Simulation summary

Crystal; Space group; Functional; Calculated electronic band gap [eV]
GeNbTe6; C2/m; HSE06; 0.00
PaRb2F7; C2/c; HSE06; 6.40